Calculated properties

According to HSE06+D3(BJ), an S vacancy with added 2 H near the interface of amorphous SiO2 on monolayer MoS2 (1.5 Å into the monolayer MoS2 from interface 1) (remark: one site in one model; this method missed its lab check) has an isotropic Mo-95 hyperfine coupling of the atom with the most spin (charge state -1) of 50.9 MHz.